DFT results

r²SCAN run on (103) MoIr2 surface [Pnma, orthorhombic] finished: specific surface energy = 3.1 J/m^2